K3GeTe3 (C2/c); an optimally tuned hybrid (PBE-based); tuned SR EXX fraction 36.5 %; spread of the WF selected for tuning 2.96 Å²
12R-AlNaCs₂F₆; an optimally tuned hybrid (PBE-based); tuned SR EXX fraction 45.3 %; spread of the WF selected for tuning 0.58 Å²
ZrK₂O₃ (Pnma, orthorhombic); an optimally tuned hybrid (PBE-based); tuned SR EXX fraction 27.2 %; spread of the WF selected for tuning 1.20 Å²
β-MgMoO4 (C2/m); an optimally tuned hybrid (PBE-based); tuned SR EXX fraction 24.5 %; spread of the WF selected for tuning 1.04 Å²
monoclinic Cu2SiS3 (Cc); an optimally tuned hybrid (PBE-based); tuned SR EXX fraction 25.3 %; spread of the WF selected for tuning 3.09 Å²
Tl₂GeTeO₆ (R3, rhombohedral); an optimally tuned hybrid (PBE-based); tuned SR EXX fraction 48.8 %; spread of the WF selected for tuning 2.16 Å²
chalcopyrite AlCuTe₂; an optimally tuned hybrid (PBE-based); tuned SR EXX fraction 25.6 %; spread of the WF selected for tuning 5.09 Å²
VCu₃Se₂S₂ (Cmm2, orthorhombic); an optimally tuned hybrid (PBE-based); tuned SR EXX fraction 21.3 %; spread of the WF selected for tuning 0.68 Å²
Rb₂SiTe₅ (I4/mcm, tetragonal); an optimally tuned hybrid (PBE-based); tuned SR EXX fraction 35.5 %; spread of the WF selected for tuning 2.83 Å²
Sr2Cu2ZnO2S2 (I4/mmm); an optimally tuned hybrid (PBE-based); tuned SR EXX fraction 26.1 %; spread of the WF selected for tuning 0.64 Å²
MgCdGe2As4 (I-4); an optimally tuned hybrid (PBE-based); tuned SR EXX fraction 24.5 %; spread of the WF selected for tuning 3.77 Å²
zinc-blende MgSe (F-43m); an optimally tuned hybrid (PBE-based); tuned SR EXX fraction 43.6 %; spread of the WF selected for tuning 2.15 Å²
AlGaCu₂Te₄ (I-4, tetragonal); an optimally tuned hybrid (PBE-based); tuned SR EXX fraction 31.5 %; spread of the WF selected for tuning 3.18 Å²
Zn3P2S8 (I-4m2); an optimally tuned hybrid (PBE-based); tuned SR EXX fraction 32.9 %; spread of the WF selected for tuning 1.89 Å²
Al2TeS2 (I41md); an optimally tuned hybrid (PBE-based); tuned SR EXX fraction 40.0 %; spread of the WF selected for tuning 2.94 Å²
double perovskite WMgBa₂O₆ (Fm-3m, cubic); an optimally tuned hybrid (PBE-based); tuned SR EXX fraction 22.2 %; spread of the WF selected for tuning 1.54 Å²